rhombohedral Ti3Nb3Si2 [R32, #155]; r2SCAN meta-GGA; density of electronic states at εF: 1.16 per eV per atom
cubic La4Re6O19 [I23, #197]; r2SCAN meta-GGA; La 5d projected DOS at the Fermi level (states/eV per La atom): 0.017; La 4f projected DOS at the Fermi level (states/eV per La atom): 0.007; Re 5d projected DOS at the Fermi level (states/eV per Re atom): 0.28; O 2p projected DOS at the Fermi level (states/eV per O atom): 0.036
hexagonal Sr3InN3 [P63/m, #176]; r2SCAN meta-GGA; linear pressure coefficient of Eg: 22.8 meV/GPa; calculated volume deformation potential of the band gap aV: -1.54 eV; calculated direct-gap volume deformation potential aV: -1.25 eV; bulk modulus B: 67.8 GPa
tetragonal SrNiSn3 [I4mm, #107]; r2SCAN meta-GGA; width of the hyperbolic region: 0.00 eV; interband ε2 averaged over 800–2500 nm: 35
Sr2CrO4 [Pna21]; r2SCAN+U; E_above_hull: 15 meV per atom; calculated density: 4.64 g cm⁻³
tetragonal YNiIr2B [P4/mmm, #123]; r2SCAN meta-GGA; DOS at EF with SOC: 0.15 per eV per atom; E_coh (SOC): 6.15 eV/atom
cubic NiPdGaAl [F-43m, #216]; r2SCAN meta-GGA; number of electrons in occupied 4p states per Ga atom: 2.4; Ga 4p-band center vs. EF (occupied states): -4.47 eV; number of electrons in occupied 3p states per Al atom: 2.2; Al 3p-band center vs. EF (occupied states): -4.59 eV
monoclinic Sr2AgZn [P21/m, #11]; r2SCAN meta-GGA; formation enthalpy: -0.24 eV/atom
monoclinic Li3PdNp2S6 [C2/m, #12]; r2SCAN shifted to the HSE06 gap; long-wavelength limit of the optical refractive index n∞: 2.88; electronic part of the relative permittivity (εel): 8.27; n(589 nm): 2.49; birefringence in the long-wavelength limit: 0.524; Δn(589 nm): 0.327; photon energy at which the direct absorption coefficient reaches 1 μm⁻¹: 1.45 eV
Ni2IrPt2 [R-3m]; r2SCAN meta-GGA; formation enthalpy: 0.00 eV/atom
tetragonal SrIn2Se4 [I422, #97]; r2SCAN+rVV10; In–Se nearest-neighbor distance: 2.60 Å; Sr–Se nearest-neighbor distance: 3.30 Å
tetragonal La2Ni4PdGe3 [P-4m2, #115]; r2SCAN meta-GGA; formation enthalpy: -0.63 eV/atom